Simulation summary

ordered Hf₀.₅Zr₀.₅Se₂ (space group R3̄m) / PBEsol / density of states at the Fermi level: 0.345 states/eV per atom
ZrTaNbVC₄ (space group R3m), (0001) biaxial strain, ε_∥ = +3%, ε_⊥ = 0 / PBEsol / density of states at the Fermi level: 0.478 states/eV per atom / strain energy: 40.67 meV/atom / mean in-plane stress σ_∥ (positive = tensile): 18.70 GPa
Si₄Ge₃C (space group P4̄3m), (001) biaxial strain, ε_∥ = +3%, ε_⊥ = 0 / r2SCAN / density of states at the Fermi level: 0.039 states/eV per atom / strain energy: 23.09 meV/atom / mean in-plane stress σ_∥ (positive = tensile): 6.391 GPa
ordered TiSe₁.₅Te₀.₅ (space group P3m1), ε_biax = +1% in the (0001) plane / PBE+D3(BJ) / density of states at the Fermi level: 0.491 states/eV per atom / strain energy: 1.388 meV/atom / mean in-plane stress σ_∥ (positive = tensile): 1.107 GPa
ZnSiPAs (space group R3m), ε_biax = -3% in the (0001) plane / PBE / density of states at the Fermi level: 0.321 states/eV per atom / average electron speed at the Fermi level: 4.767 10⁵ m/s / strain energy: 17.84 meV/atom / mean in-plane stress σ_∥ (positive = tensile): -4.573 GPa
TaWCN (space group Cm) / PBE / density of states at the Fermi level: 0.092 states/eV per atom
Fe₂CoNi (space group P4/mmm), -0.75% uniaxial strain parallel to [100] / PBEsol / density of states at the Fermi level: 1.117 states/eV per atom / average electron speed at the Fermi level: 3.029 10⁵ m/s / spin polarization ratio near the Fermi energy: -37.38 % / maximum local spin moment: 2.524 Bohr magnetons / strain energy: 0.354 meV/atom / axial stress under uniaxial loading (tensile positive): -0.578 GPa
zinc blende TaN / optB86b-vdW / density of states at the Fermi level: 0.717 states/eV per atom / average electron speed at the Fermi level: 3.560 10⁵ m/s / total-energy difference E − E_P6̄2m: 548.6 meV/atom
TaZn₂ (space group Fd3̄m), -0.5% uniaxial strain parallel to [111] / LDA (VWN) / density of states at the Fermi level: 0.387 states/eV per atom
VN (space group Fm-3m), at 9 GPa / AM05 / density of states at the Fermi level: 0.812 states/eV per atom / average electron speed at the Fermi level: 4.729 10⁵ m/s
Janus PtSSe (space group P3m1) / vdW-DF-cx / density of states at the Fermi level: 0.123 states/eV per atom / VRH shear modulus G: 36.26 GPa / VRH Young's modulus: 89.15 GPa / elastic constant C11: 193.8 GPa / elastic constant C12: 64.90 GPa / elastic constant C13: 37.99 GPa
TaSiC2 (space group P-4m2) / r2SCAN / density of states at the Fermi level: 0.494 states/eV per atom / average electron speed at the Fermi level: 4.172 10⁵ m/s
TaMoCN (space group Cm) / rev-vdW-DF2 / density of states at the Fermi level: 0.136 states/eV per atom
TaNbC (space group P3m1), ε_biax = -3% in the (112̄0) plane / PBEsol / density of states at the Fermi level: 0.312 states/eV per atom / strain energy: 43.18 meV/atom / mean in-plane stress σ_∥ (positive = tensile): -17.03 GPa
CdIn₂SnO₄ (space group P3̄m1) / LDA (VWN) (remark: doubtful) / density of states at the Fermi level: 0.277 states/eV per atom
NiSi (space group Fm3̄m) / r2SCAN / density of states at the Fermi level: 0.589 states/eV per atom / average electron speed at the Fermi level: 8.215 10⁵ m/s / total-energy difference E − E_Pnma: 595.5 meV/atom